Calculated properties

Formula; Space group; Functional; Result
Y2W2C3; C2/m; r2SCAN; density of states at the Fermi level 0.36 per eV per atom
tetragonal Tl2CuBr4; P4/mmm; r²SCAN+U+rVV10; magnetic moment 0.00 μB/atom
Sn5O(PO4)6; R-3; r2SCAN; ΔHf -2.12 eV/atom
garnet-type Na3Ga3Te2O12; -; r2SCAN; "Ga NQCC (absolute value) 9.99 MHz; highest-frequency Ga NQR line 5.00 MHz; zz component of the Te electric-field-gradient tensor in its principal axis system 5.75 ×10²¹ V/m²; η of the EFG at Te 0.00; zz component of the O electric-field-gradient tensor in its principal axis system 12.9 ×10²¹ V/m²; η of the EFG at O 0.43"
hexagonal HfCo5; P6/mmm; r2SCAN; average volume per atom 12.8 Å3/atom
monoclinic FeV2O4; C2/c; r²SCAN+U shifted to the HSE06 gap; "static index of refraction (electronic only) 2.25; high-frequency dielectric constant ε∞ 5.07; refractive index at 589 nm 2.50; Δn(λ → ∞) 0.109; birefringence (λ = 589 nm) 0.167; photon energy at which the direct absorption coefficient reaches 1 μm⁻¹ 2.34 eV"
ScZr2TiBi2; I4mm; r2SCAN; "elastic constant C11 85.1 GPa; elastic constant C12 60.8 GPa; elastic constant C13 56.7 GPa; elastic constant C33 150 GPa; elastic constant C44 19.2 GPa; elastic constant C66 54.9 GPa"
orthorhombic AgN2Br; Amm2; r²SCAN+rVV10; "me* along b 0.27 m₀; electron mass parallel to the c-axis 0.30 m₀; me*[100] 5.1 m₀"